First-principles data

compound	case	functional	remark	d_min(O–Al) [Å]	maximum O–Al bond length [Å]	O–Ti(ads) bond length [Å]
bare a-Al2O3	surface O atom (bonded to 3 Al, and to Ti of the adsorbate; 0.5 Å below the adsorbate-free surface's top heavy atom) beside intact adsorbed TiCl4, coverage 0.90 per nm²	r²SCAN+rVV10	one small patch, and a learned potential made the glass; at best metastable, as a reacted form is lower	1.77	2.20	2.04